Simulation summary

HSE06 on r2SCAN geometries predicts that a Zn atom (bonded to 4 O and 1 H; to 4 O without the defect; 2.17 Å from the defect) at interstitial H (charge -1; as H on metal; nearest metals Zn at 1.7 Å, Zn at 1.8 Å, Zn at 2.2 Å, Zn at 2.7 Å and Zn at 2.9 Å) in non-crystalline In–Ga–Zn oxide with [In]:[Ga]:[Zn] = 1:1:4 (remark: such values missed their lab check; a learned potential made the glass; usually not the lowest form at this charge) has a quadrupole coupling C_Q of ⁶⁷Zn of 16.8 MHz. LAK on r2SCAN geometries predicts that an O atom (bonded to 4 Zn; 2.44 Å from the defect) at interstitial H (charge -1; as a hydroxyl; nearest metals Zn at 2.4 Å, Zn at 2.6 Å, Zn at 2.7 Å, Zn at 2.7 Å and Zn at 2.9 Å) in amorphous In-Zn oxide (In:Zn = 1:1) (remark: such values missed their lab check; a learned potential made the glass; it may ionize in a larger cell; metals trap two of the electrons, and in HSE06 such forms are almost never as stable as charge +1; includes a lasting rearrangement of the glass) has a quadrupole coupling C_Q of ¹⁷O of 2.01 MHz. r²SCAN gives P substituting for Si at the coincidence interface of C54 TiSi2(001) with Si-terminated 3C-SiC(111) (one solute atom per 0.59 nm², matched at 3:7 surface cells, rotated by 10.7°, SiC strained by 1.6% and 1%, with a the shortest axis and c the longest) (remark: this method missed its lab check; an idealized interface, with no sites tried inside the SiC) a Rice-Wang change in the work of separation per solute atom (negative if embrittling) (solute on the TiSi2 fracture surface) of -0.49 eV and a change in the work of separation per area (solute on the TiSi2 fracture surface) of -0.13 J/m². RPBE//r2SCAN+rVV10 gives the etch step (*O)SiF3 + CH3F(g) → *OCH3 + SiF4(g) (CH3F breaking the last Si-O back bond; once the site has reacted with 2 HF) on α-cristobalite SiO2(101) with 4.9 single silanols per nm² (1.63 nm² cell) (remark: not checked against measurements) an adsorption energy before reaction (negative if bound) of -0.01 eV, a reaction energy (from the separated reactants to the separated products) of -0.40 eV, a reaction energy (from the separated reactants to the adsorbed products, before desorption) of 0.08 eV and a desorption energy of the gaseous product of -0.48 eV. r²SCAN gives off-center substitutional Cl at the Pt site in cubic intermetallic PtAl (space group P213, cubic) a relaxation volume (216-site supercell) of 9.1 Å³, a distance from the defect atom to the nearest Al atom of 2.36 Å, a displacement of the Cl defect atom from the center of its site of 0.69 Å and a Bader charge of the Cl defect atom of -1.05 e. RPBE//rev-vdW-DF2 predicts that C2H5 adsorbed on Cu(111) (remark: the same calculation in rev-vdW-DF2 missed its lab check) has a formation energy (against CH4(g) and H2(g)) of 2.37 eV. ωB97M-V without VV10//ωB97X-D3(BJ) gives gaseous Sc(OH) (name: hydroxoscandium) (remark: not checked against measurements; spin-contaminated) a mean static electronic polarizability of 15.8 Å³. r2SCAN with spin–orbit coupling + Boltzmann transport with a constant mean free path gives monoclinic Ge3 I5 La6 (space group C2/m, monoclinic) (r2SCAN structure, axes b < c < a) (remark: the same calculation in r2SCAN missed its lab check; without dispersion, so weakly bound layers or chains may lie too far apart; so anisotropic that a polycrystal's value can lie far from the mean) an apparent carrier density from the size of the mean Hall coefficient at 295 K of 0.264 ×10²² cm⁻³ and a Hall mobility at 295 K per nm of mean free path of 3.26 cm²/(V s). ωB97M-V//ωB97X-D3(BJ) gives gas-phase cleavage of SiH3OO⁺ into O2 and SiH3 with charge retention on SiH3 (parent molecule: silylperoxyl radical) (remark: not checked against measurements; the ion is at best metastable) a dissociation energy at 0 K of 0.68 eV. optB88-vdW//rev-vdW-DF2 gives HF on O-precovered Mo(110) (8.0 O/nm²) (1.12 nm² cell) (remark: the same calculation in rev-vdW-DF2 missed its lab check on clean surfaces) an adsorption energy (negative if bound) of -0.44 eV and a change in adsorption energy from the clean surface (positive if weaker) of -0.11 eV. ωB97M-V//ωB97X-D3(BJ) gives the gas-phase dissociation ZrCl4(thf)⁻ → ZrCl3(thf)⁻ + Cl (thf: tetrahydrofuran) (remark: not checked against measurements; a ground state's spin is unsure; spin-contaminated) a dissociation energy at 0 K of 5.29 eV. HSE06-D3(BJ)//r2SCAN+rVV10 predicts that the etch reaction MgCl2(s) + NH3(g) → MgCl2(NH3)(g) of periodic bulk crystal of MgCl2 (space group R-3m) (remark: only r2SCAN+rVV10 has a lab check's verdict) has an overall reaction energy per atom removed of 1.49 eV. PBE0-D3(BJ)/SMD//B3LYP-D4 predicts that the cleavage of the Si-Si bond in the Si model cluster Si(SiH3)F2-SiH3 by HO2⁻ in aqueous solution with retention of the anion's O-O bond (3 further explicit waters, etchant at 1 mol/L, associative path) (remark: this method missed its lab check) has a Gibbs energy of the reactant complex relative to the separated reactants (25 °C) of 26.0 kJ/mol, a Gibbs energy of the intermediate relative to the separated reactants (adduct, 25 °C) of -42.5 kJ/mol, a Gibbs energy of the second transition state relative to the separated reactants (Si-O forms, Si-Si breaks and H transfer, 25 °C) of 17.5 kJ/mol and a Gibbs energy of the product complex relative to the separated reactants (25 °C) of -127.6 kJ/mol. PBEsol on r2SCAN geometries predicts that the model's 2 W atoms bonded to five W and three O in the electrode in a stack of amorphous Al2O3 between W(110) electrodes with 6.2 more O per nm² (remark: atoms' shifts narrowly missed their lab check; one small model of the interface; the stack has a lower, rebuilt form) has a mean initial-state W 4f binding-energy shift (relative to the mean line inside the electrode) of 0.65 eV, a lowest initial-state W 4f binding-energy shift (relative to the mean line inside the electrode) of 0.64 eV and a highest initial-state W 4f binding-energy shift (relative to the mean line inside the electrode) of 0.66 eV. r2SCAN+rVV10 gives a regular Al-O bond near the interface of Al2O3 on GaN(0001) (1.6 Å into the amorphous Al2O3 from interface 1, the Ga face, (0001), of GaN against Al2O3, total charge 0, reaction: Al-O + H2O → Al-OH + H-O) (remark: one path at one site in one model; the bonds that change differ from those named; not checked against measurements) a reaction energy (final less initial state) of 0.52 eV. optB88-vdW//r2SCAN+rVV10 predicts that the reaction HfCp(NMe2)3 → Hf(NMe2)3* + C5H5* (HfCp(NMe2)3 = (cyclopentadienyl)tris(dimethylamido)hafnium) on W (110), bare (1.13 nm² cell) (remark: not checked against measurements) has a reaction energy (from the separated reactants to the adsorbed products) of -2.95 eV. harmonic transition-state theory on optB88-vdW//rev-vdW-DF2 gives the reaction H2* → 2 H* on Si-terminated tetragonal MoSi2(112) precovered with 14.5 O per nm² (1.24 nm² cell) (remark: the same calculation in rev-vdW-DF2 missed its lab check on clean surfaces' barriers; the surface itself rearranges; the layer has a lower arrangement that the search missed; may include a further rebuilding of the surface) a log10 of the forward rate constant in s⁻¹ (200 °C) of 0.6, a log10 of the forward rate constant in s⁻¹ (300 °C) of 2.4, a log10 of the forward rate constant in s⁻¹ (400 °C) of 3.6 and a log10 of the backward rate constant in s⁻¹ (300 °C, per site at unit coverages) of -5.3. ωB97M-V//ωB97X-D3(BJ) gives the GaCl2 + SiCl3 dissociation channel of the isolated Ga(SiCl3)Cl2 molecule (remark: not checked against measurements) a bond dissociation energy at 0 K of 2.87 eV. ωB97M-V//r2SCAN+rVV10 predicts that a neutral Sn atom on Si's site in Si(110):Cl (1.25 nm² cell) (remark: r2SCAN+rVV10 missed its lab check; includes the strain of a crowded layer) has a segregation energy from the sixth atomic layer to the top atomic layer (negative if favourable) of 0.26 eV, a segregation energy from the sixth atomic layer to the second atomic layer (negative if favourable) of -0.05 eV, a segregation energy from the sixth atomic layer to the third atomic layer (negative if favourable) of -0.06 eV and a segregation energy from the sixth atomic layer to the fourth atomic layer (negative if favourable) of -0.04 eV. DD-PBE0 gives H_i defect in amorphous In-Ga-Zn oxide, cation ratio In:Ga:Zn = 5:1:3 (mean over samples, Fermi level at the conduction band minimum, against ½H2) (remark: a learned potential made the glass; not checked against measurements) a formation energy at the most stable site (charge +1) of -1.17 eV and a formation energy at the most stable site (charge -1, counting only the hydride at -1) of 0.54 eV. ωB97M-V/SMD//B3LYP-D4 with no outer waters predicts that the formation of the neutral aqueous complex [CrCl3(H2O)3] from [CrCl2(H2O)4]⁺ and Cl⁻ with release of H2O (remark: this method missed its lab check; the method's mean absolute error on like measurements is 8.1 log units) has a log10 of the binding constant at 25 °C of 8.1 and a standard Gibbs energy of reaction at 25 °C of -46.5 kJ/mol. HSE predicts that a Si dangling bond (backed by three N) with P in place of the Si near the interface of Si3N4 on the polar faces of GaN (1.0 Å into the amorphous Si3N4 from interface 2, the N face, (000-1), of GaN against Si3N4) (remark: one site in one model; a metastable level; a nearby site is lower; a lower state of another sort isn't counted; this method missed its lab check) has a transition level above valence band of GaN (+2/+1) of 1.43 eV. HSE predicts that a magnesium atom occupying a silicon lattice site next to a nitrogen vacancy defect in β-silicon nitride (space group P63/m, hexagonal) (charge -2, spin 1/2, on the N site with 3 Si at a mean 1.73 Å, about Cs symmetry, nucleus: Si with 3 N at 1.77 to 1.78 Å, 2.95 Å from the atom with the most spin) has a net spin on the atom (in its Voronoi cell) of 0.283 electrons, a net s spin on the atom (in its PAW sphere) of 0.076 electrons, a net p spin on the atom (in its PAW sphere) of 0.092 electrons and a net d spin on the atom (in its PAW sphere) of 0.005 electrons. ωB97M-V//ωB97X-D3(BJ) gives the gas-phase ion-pair formation e⁻ + W(CO)5(NCMe) → W(CO)4(NCMe)⁻ + CO⁺ + e⁻ (NCMe: acetonitrile) (remark: not checked against measurements) a thermochemical threshold energy at 0 K of 14.82 eV.